Simulation summary

Within r²SCAN+rVV10, the reaction O-H* + MoO2Cl2 → O-MoO2Cl* + HCl at a full inhibitor layer of octylphosphonic acid (bound by OctPO3H2 + OH* → PC8H18O3* + H2O; 4.1 per nm²), less one molecule per cell, on a-SiO₂ with an OH site density of 4.1 sites/nm² (simulation cell cross-section 1.45 nm²) (remark: not checked against measurements; one patch of a glass that a learned potential made; the reference layer relaxed to a lower form; the slab has a lower form) is found to have a reaction energy (from the separated reactants to the adsorbed products) of -0.43 eV.
The reaction C7H18NSi* → CH2* + C6H16NSi* at a full inhibitor layer of (diethylamino)trimethylsilane (bound by SiMe3(NEt2) → SiC7H18N* + ½ H2; 1.9 per nm²) on bare Ru(0001) slab (simulation cell cross-section 1.57 nm²) was studied in RPBE//r²SCAN+rVV10 (remark: r2SCAN+rVV10 missed its lab check on layers' densities and losses; the products may lie far above their lowest places), where its reaction energy (to the adsorbed products) equals 0.37 eV.
The reaction O-H* + HfCl4 → O-HfCl3* + HCl at a full inhibitor layer of butyl(dimethylamino)dimethylsilane (bound by SiMe2(nBu)(NMe2) + H* → SiC6H15* + C2H7N; 2.5 per nm²) on amorphous HfO2 with 6.7 OH per nm² (1.19 nm² cell) was studied in HSE06-D3(BJ)//r²SCAN+rVV10 (remark: not checked against measurements; one patch of a glass that a learned potential made; other bonds change too), where its reaction energy (from the separated reactants to the adsorbed products) equals 0.10 eV.
Within HSE06-D3(BJ)//r²SCAN+rVV10, the reaction N-H* + HfCl4 → N-HfCl3* + HCl at a full inhibitor layer of (3-aminopropyl)triethoxysilane (bound by APTES → SiC9H22NO3* + H*; 1.7 per nm²) on amorphous Si₃N₄ film surface with NH₂ and NH site densities of 4.3 and 4.3 nm⁻², respectively (simulation cell cross-section 1.16 nm²) (remark: not checked against measurements; its edge-sharing tetrahedra may be unusually reactive; one patch of a glass that a learned potential made; other bonds change too; the reference layer relaxed to a lower form; the slab has a lower form) is found to have a reaction energy (from the separated reactants to the adsorbed products) of -1.21 eV and a reaction energy (from the separated reactants to the separated products) of -0.36 eV.